Calculated properties

1. RuCp2 adsorbed on GaN(0001), with OH on three in four of the top Ga atoms and H2O on the rest, molecular adsorption, coverage 0.95 nm⁻²: HSE06-D3//r²SCAN+rVV10 (remark: not checked against measurements; the slab has an unscreened polarization field; the surface is metastable, as it has a lower form) E_slab+ads − E_slab − E_ads,free -0.61 eV
2. SiCl4 adsorbed on bare β-Mo2N(001), coverage 0.69 per nm², intact: rev-vdW-DF2 (remark: the same calculation in r2SCAN+rVV10 missed its lab check; partly dissociated, with a bond stretched by over 18%; the surface is metastable, as it has a lower form; at best metastable, as a reacted form is lower in r2SCAN+rVV10) E_slab+ads − E_slab − E_ads,free -2.14 eV
3. N₂O on the dehydroxylated, siloxane-bridged α-quartz SiO₂(0001) surface, molecular adsorption, coverage 0.70 nm⁻²: r²SCAN+rVV10 (remark: not checked against measurements) E_slab+ads − E_slab − E_ads,free -0.22 eV
4. NHMe2/Ir(111) (bare surface), molecular adsorption, coverage 0.98 nm⁻²: rev-vdW-DF2 (remark: the same calculation in r2SCAN+rVV10 missed its lab check) E_slab+ads − E_slab − E_ads,free -1.51 eV
5. SiMe3(NHSiMe3) adsorbed on bare RuO2(110), molecular adsorption, coverage 0.85 nm⁻²: r²SCAN+rVV10 (remark: this method missed its lab check; the slab's magnetism is unchecked; the slab's magnetism is probably much exaggerated) E_slab+ads − E_slab − E_ads,free -2.36 eV
6. H2O adsorbed on aminated monoclinic HfO2(001), with 3.8 bridging NH2 and 3.8 bridging OH per nm², coverage 0.95 per nm², intact: RPA@PBEsol//r²SCAN+rVV10 (remark: not checked against measurements; the surface is metastable, as it has a lower form; at best metastable, as a reacted form is lower in r2SCAN+rVV10) E_slab+ads − E_slab − E_ads,free -0.72 eV
7. Ni(iPr-dad)2 adsorbed on Ni/Si-terminated NiSi(111) precovered with 13.0 Si per nm², 1.54 nm² cell, iPr-dad: 1,4-diisopropyl-1,4-diazabutadiene: rev-vdW-DF2 (remark: this method missed its lab check on clean surfaces; the search may have missed a lower arrangement of the layer) chemisorption or physisorption energy (negative if bound) -1.21 eV
8. O2 adsorbed on a free monolayer of MoS2, coverage 0.72 per nm², intact: rev-vdW-DF2//r²SCAN+rVV10 (remark: not checked against measurements) E_slab+ads − E_slab − E_ads,free -0.09 eV
9. NO adsorbed on Al/Ir-terminated IrAl(110): r²SCAN+rVV10//rev-vdW-DF2 (remark: the same calculation in rev-vdW-DF2 missed its lab check) chemisorption or physisorption energy (negative if bound) -2.02 eV, energy of formation from NH₃(g), H₂O(g) and H₂(g) 2.43 eV
10. NH₃ adsorbed on amorphous Si₃N₄ with 4.3 NH₂ and 4.3 NH per nm², molecular adsorption, coverage 0.86 nm⁻²: rev-vdW-DF2//r²SCAN+rVV10 (remark: not checked against measurements; one small patch, and a learned potential made the glass; the surface is metastable, as it has a lower form) E_slab+ads − E_slab − E_ads,free -0.54 eV
11. H2S adsorbed on Ge(100)-(2×1), with one Cl on each dimer atom, coverage 0.78 per nm², intact: r²SCAN+rVV10 (remark: not checked against measurements) E_slab+ads − E_slab − E_ads,free -0.18 eV
12. atomic F adsorbed on TiN(111), with a full layer of O in the places of the next N, 1.08/nm² coverage: RPA@PBEsol//r²SCAN+rVV10 (remark: not checked against measurements; an idealized termination; a bond of the surface opens) E_slab+ads − E_slab − E_ads,free -4.30 eV
13. HF on F-precovered Ru(0001) (9.8 F/nm²), simulation cell of 1.02 nm² in the surface plane: rev-vdW-DF2 (remark: this method missed its lab check on clean surfaces; an adsorbed state may be short-lived) chemisorption or physisorption energy (negative if bound) -0.73 eV
14. CH4 adsorbed on hydroxylated monoclinic ZrO2(-111), with 4.5 bridging OH per nm², coverage 0.75 per nm², intact: RPA+rSE@PBEsol//r²SCAN+rVV10 (remark: not checked against measurements) E_slab+ads − E_slab − E_ads,free -0.26 eV
15. RuCp2 adsorbed on bare NiAl(110), molecular adsorption, coverage 1.08 nm⁻²: vdW-DF2 (remark: the same calculation in r2SCAN+rVV10 missed its lab check) E_slab+ads − E_slab − E_ads,free -0.52 eV
16. acetylacetone (enol) adsorbed on bare Ti(0001), molecular adsorption, coverage 0.84 nm⁻²: r²SCAN+rVV10 (remark: this method missed its lab check; the slab's magnetism is unchecked; the slab's magnetism is probably much exaggerated; at best metastable, as a reacted form is lower in r2SCAN+rVV10) E_slab+ads − E_slab − E_ads,free -4.35 eV
17. F adatom on clean InAs(110), 0.64/nm² coverage: rev-vdW-DF2//r²SCAN+rVV10 (remark: the same calculation in r2SCAN+rVV10 missed its lab check; a self-trapped state could be lower; the gap nearly closes, so it's sensitive to the cell and method) E_slab+ads − E_slab − E_ads,free -3.72 eV, adsorption energy E_ads, with ½ E(F₂) as the adsorbate reference -2.54 eV
18. MoO2Cl2 adsorbed on Si-terminated tetragonal MoSi2(112) precovered with 7.3 O per nm², 1.24 nm² cell: optB88-vdW//rev-vdW-DF2 (remark: the same calculation in rev-vdW-DF2 missed its lab check on clean surfaces; the surface itself rearranges; an adsorbed state may be short-lived; it may split as it lands; the layer has a lower arrangement that the search missed; may include a further rebuilding of the surface) chemisorption or physisorption energy (negative if bound) -3.48 eV
19. SiBr₃N(CH₃)₂* on Si-terminated TiSi(210) (cell axes b < c < a): rev-vdW-DF2 (remark: this method missed its lab check) chemisorption or physisorption energy (negative if bound) -1.03 eV, formation energy relative to CH₄(g), NH₃(g), SiH₄(g), HBr(g) and H₂(g) -1.98 eV
20. HF adsorbate on a clean TaC(100) substrate, molecular adsorption, coverage 0.78 nm⁻²: r²SCAN+rVV10 (remark: this method missed its lab check; at best metastable, as a reacted form is lower in r2SCAN+rVV10) E_slab+ads − E_slab − E_ads,free -0.54 eV
21. HfCl₄ on an a-Al₂O₃ surface with an OH density of 7.2 nm⁻², molecular adsorption, coverage 0.90 nm⁻²: RPBE-D3//r²SCAN+rVV10 (remark: not checked against measurements; one small patch, and a learned potential made the glass; the surface is metastable, as it has a lower form; a bond of the surface opens) E_slab+ads − E_slab − E_ads,free -1.84 eV
22. AsH₃ on the 2×1 reconstructed Si(100) surface terminated by one Cl per dimer atom, molecular adsorption, coverage 0.85 nm⁻²: HSE06-D3//r²SCAN+rVV10 (remark: not checked against measurements) E_slab+ads − E_slab − E_ads,free -0.20 eV
23. trifluoroacetylacetone (enol) adsorbed on bare Mo(110), molecular adsorption, coverage 0.89 nm⁻²: rev-vdW-DF2 (remark: the same calculation in r2SCAN+rVV10 missed its lab check) E_slab+ads − E_slab − E_ads,free -2.79 eV
24. atomic F adsorbed on fluorinated bixbyite In2O3(111), with 3.4 bridging F per nm², 0.56/nm² coverage: RPBE-D3//r²SCAN+rVV10 (remark: not checked against measurements; a self-trapped state could be lower; the gap nearly closes, so it's sensitive to the cell and method) E_slab+ads − E_slab − E_ads,free -2.13 eV, adsorption energy E_ads, with ½ E(F₂) as the adsorbate reference -1.15 eV
25. trisilylamine adsorbed on a free sheet of graphene, molecular adsorption, coverage 0.77 nm⁻²: RPBE-D3//r²SCAN+rVV10 (remark: not checked against measurements) E_slab+ads − E_slab − E_ads,free -0.49 eV
26. EtOH adsorbed on bare Cu2O(111), molecular adsorption, coverage 0.81 nm⁻²: r²SCAN+rVV10 E_slab+ads − E_slab − E_ads,free -1.32 eV
27. CH₃CCH(ads) on W(110): r²SCAN+rVV10//rev-vdW-DF2 (remark: the same calculation in rev-vdW-DF2 missed its lab check) chemisorption or physisorption energy (negative if bound) -4.91 eV, energy of formation from CH₄(g) and H₂(g) 0.40 eV
28. TiI₄/Ti₅Si₃(0001) with mixed Si/Ti termination: rev-vdW-DF2 (remark: this method missed its lab check; the program warned about an electronic state; some starts fell apart, so it may be short-lived) chemisorption or physisorption energy (negative if bound) -3.63 eV, energy of formation from Ti(s), HI(g) and H₂(g) -8.12 eV
29. Cu(111) with adsorbed BH₂OC(CH₃)(CHC(CH₃)(O)): RPBE//rev-vdW-DF2 (remark: the same calculation in rev-vdW-DF2 missed its lab check) chemisorption or physisorption energy (negative if bound) 1.24 eV, reaction energy of formation from gaseous BH₃, H₂O, CH₄ and H₂ 5.88 eV
30. MoF6 adsorbed on bare monoclinic WO3(001), coverage 0.92 per nm², intact: rev-vdW-DF2//r²SCAN+rVV10 (remark: not checked against measurements) E_slab+ads − E_slab − E_ads,free -0.46 eV
31. CH₃NCH₂/TaSi₂(101̄2) (Si-terminated): rev-vdW-DF2 (remark: this method missed its lab check) chemisorption or physisorption energy (negative if bound) -1.94 eV, energy of formation from CH₄(g), NH₃(g) and H₂(g) 1.17 eV
32. atomic Cl adsorbed on fluorinated bixbyite Y2O3(111), with 3.1 bridging F per nm², 0.52/nm² coverage: rev-vdW-DF2//r²SCAN+rVV10 (remark: not checked against measurements; a self-trapped state could be lower; the gap nearly closes, so it's sensitive to the cell and method) E_slab+ads − E_slab − E_ads,free -2.28 eV, adsorption energy E_ads, with ½ E(Cl₂) as the adsorbate reference -0.87 eV